Q: What does DFT-LDA give for RuIr (space group P4/mmm)?
A: The atomic volume is 13.5 Å³ per atom.

Task: estimate the DFT (PBEsol) result for ordered Sn0.5Ge0.5S0.5Te0.5 (space group R3m) ((0001) biaxial strain, ε_∥ = +2.4%, ε_⊥ = 0).
Answer: mean nearest-neighbour distance 2.815 Å, minimum first-shell distance around S 2.768 Å and longest center-to-vertex distance in the S coordination polyhedron 2.984 Å

Q: What does MACE-MPA-0 (machine-learned potential) give for Ag3PS2Te2 (space group C2) (remark: doubtful: it relaxed to a cell whose proportions differ from the given one's by over 8%)?
A: The ΔE_f is -0.09 eV/atom.

Q: What does DFT (PBEsol) give for GdCuMnGe2 (space group I-4m2) (-2.4% biaxial strain in the (100) plane)?
A: The near-Fermi-level density of states (DOS, window half-width ≈ 0.2 eV) is 0.539 states/eV per atom, the spin polarization ratio near the Fermi energy is -26.60 %, the largest atomic spin magnetic moment is 7.059 Bohr magnetons, the total energy per atom referenced to zero strain is 12.45 meV/atom and the mean in-plane stress σ_∥ (positive = tensile) is -5.131 GPa.

Q: What does PET-OMAD-S (machine-learned potential) give for NaLaRuH6 (space group F-43m)?
A: The polycrystalline longitudinal sound velocity is 4.384 km s⁻¹, the polycrystalline shear wave velocity is 2.361 km s⁻¹ and the Debye temperature (elastic) is 357.3 K.

Q: What does r2SCAN meta-GGA give for B1 BeS?
A: The atomic volume is 12.4 Å³ per atom.

Task: estimate the r2SCAN meta-GGA result for Ge5Si (space group I-4m2) ((001) in-plane biaxial strain of -0.8%).
Answer: total energy per atom referenced to zero strain 1.585 meV/atom and mean in-plane stress σ_∥ (positive = tensile) -1.154 GPa

Task: estimate the HSE06 hybrid DFT result for KY2NbO6 (space group R3).
Answer: calculated minimum direct band gap 5.399 eV

Task: estimate the HSE06 hybrid DFT result for KBaBO3 (space group C2/m).
Answer: calculated band gap 5.18 eV

Task: estimate the r2SCAN meta-GGA result for Ta2O5 (space group Cmmm) ([001]–[100] shear strain: +4.5%).
Answer: mean nearest-neighbour distance 1.933 Å, minimum first-shell distance around O 1.899 Å and longest center-to-vertex distance in the O coordination polyhedron 2.203 Å

Q: What does r2SCAN meta-GGA give for PtPdZn (space group I4mm)?
A: The bulk resistivity at room temperature is 3.8 μΩ cm.

Q: What does B1WC give for Zr4Rh4BiSb3 (space group P-43m)?
A: The calculated band gap is 1.84 eV.

Task: estimate the PET-MAD-S 1.6 (machine-learned potential) result for Ag5Pd (space group R32) (constrained to the Ag5In lattice) (remark: without LO-TO splitting).
Answer: highest optical phonon frequency at Γ 143 cm-1

Task: estimate the DFT (PBEsol) result for ordered Ca2MgSb1.5As0.5 (space group Cm).
Answer: m_e* 0.29 m_0

Task: estimate the r2SCAN+SOC result for FeBe3 (space group P4/mmm) (remark: not the ground state).
Answer: near-Fermi-level density of states (DOS, window half-width ≈ 0.4 eV) 0.401 states/eV per atom, largest atomic spin magnetic moment 1.599 Bohr magnetons and maximum magnitude of the site-projected orbital moment 0.026 Bohr magnetons

Task: estimate the r2SCAN meta-GGA result for ordered CdSn0.5Si0.5Bi2 (space group I-4).
Answer: mass per unit volume 6.980 g/cm³, mean nearest-neighbour distance 2.780 Å, length of lattice vector a 6.665 Å, c-axis lattice parameter 12.93 Å and mean Cd–neighbor distance (4 nearest neighbors) 2.906 Å

Task: estimate the r2SCAN meta-GGA result for Ca4Si2Se7S (space group Pm).
Answer: ΔE_f -1.56 eV/atom

As measured, BaO (Fm-3m) has a band gap of 3.98 eV (NaCl structure, 2 K, direct, at X).
Task: estimate the LC-ωPBE result for rock-salt BaO (space group Fm-3m).
Answer: calculated band gap 8.50 eV

Q: What does HSE06 hybrid DFT give for Co4MnNi3B4 (space group Amm2)?
A: The atomic volume is 9.0 Å³ per atom.

Task: estimate the PET-MAD-S 1.6 (machine-learned potential) result for Hf3Rh6Zn2Ga (space group Immm).
Answer: ΔE_f -0.90 eV/atom

Task: estimate the DFT (PBEsol) result for Ti2MoPd (space group Fm-3m).
Answer: atomic volume 15.0 Å³ per atom

Task: estimate the DFT (PBEsol) result for SrNi2Al (space group R-3m).
Answer: bulk modulus 70 GPa

Q: What does SCAN give for CsAgSnCl6 (space group P312)?
A: The calculated minimum direct band gap is 2.240 eV.

Task: estimate the HSE06 hybrid DFT result for Ti2GaGe3 (space group Amm2).
Answer: atomic volume 15.7 Å³ per atom